Computed values

Crystal	Symmetry	System	Method	Remark	Result
Sc₅Sb₂Te₂	Cmce, no. 64	(100) surface	r²SCAN+rVV10	-	surface energy σ 0.8 J m-2
OsAsSe	P2₁/c, no. 14	-	HSE06	-	computed bandgap 1.6 eV
Sc₂BiSe	R3̄m, no. 166	-	r²SCAN+rVV10	-	elongation of the crystal's equilibrium form 1.02; flatness of the Wulff polyhedron 1; area fraction of the dominant facet family in the Wulff shape 100 %; surface energy weighted by Wulff facet area fractions 0.62 J m-2; nanoparticle formation energy (size 5 nm) -1.182 eV atom⁻¹; particle sphericity from the Wulff construction 0.81
Mn2Fe5	P-1	-	r2SCAN	-	density 7.46 g cm⁻³; energy above the convex hull of competing phases 112 meV per atom; E_coh 4.14 eV atom⁻¹; density of states at the Fermi level 0.72 per eV per atom
Sc5SbTe4	R-3m	-	r2SCAN	-	surface energy for the energetically favored orientation and termination 0.49 J m-2; work function of the most stable termination of the lowest-energy surface 3.89 eV
La₇Y₂₄InO₄₈	R3̄, no. 148	-	HSE06	-	volume 15 Å³ per atom
BaLa₂Te₄	Pnma, no. 62	-	HSE06	-	computed bandgap 1.5 eV
Cd₄BeTe₅	I4̄, no. 82	-	r2SCAN	-	volume 32 Å³ per atom
AgPbBr₃	R3c, no. 161	-	r²SCAN+rVV10	-	magnetic moment 0.0 μB/atom
BaBe₂Si₂O₇	Pmn2₁, no. 31	(010) surface	band alignment (HSE06, as a correction to r²SCAN)	about 0.6 eV more on a face of like energy	conduction-band discontinuity ΔE_C with respect to InP (HSE06 hybrid functional) 4.10 eV
Mg₁₄CdFeSi₈O₃₂	P1̄, no. 2	-	r²SCAN+U	-	volume 11 Å³ per atom
Mg₃₆Ir₁₇Ag	P4/mmm, no. 123	-	r2SCAN	-	G 53 GPa; modulus of elasticity 130 GPa